| Compound | Symmetry | Functional | Result |
|---|---|---|---|
| Ta₃Fe₂Ru | P4/mmm | r2SCAN meta-GGA | mean Bader charge (Ta) 0.93 e; mean Bader charge (Fe) -0.77 e; mean Bader charge (Ru) -1.26 e |
| Y₂OSeF₂ | P6₃/m | r2SCAN meta-GGA | volume 15.9 Å³/atom |
| Pd5Ga2Sn | I4/mcm | r2SCAN meta-GGA | reflectance (450 nm) 54 %; reflectance (550 nm) 58 %; reflectance (633 nm) 55 %; reflectance (650 nm) 53 % |
| TlLuP₂S₆ | P2₁ | r2SCAN meta-GGA | energy above hull 0.0 meV/atom; cohesive energy 3.98 eV/atom; density 4.44 g/cm³; formation energy with spin-orbit coupling -0.873 eV/atom |
| Nb₂Cr₃Fe | R-3m | r2SCAN meta-GGA | formation energy 0.12 eV/atom |
| La₄BiTe₃ | I4/mmm | r²SCAN+rVV10 | field gradient Vzz (Bi) -1.54 ×10²¹ V/m²; field gradient's asymmetry (Bi) 0.00; quadrupole coupling size (Bi) 15.7 MHz; highest NQR line (Bi) 2.62 MHz |
| LaTiOsO₆ | P312 | r2SCAN meta-GGA | calculated least direct gap 1.60 eV; calculated band gap with spin-orbit coupling 1.25 eV |
| iron diboride | P6₃/mmc | r2SCAN meta-GGA | states at the Fermi level 0.28 per eV per atom |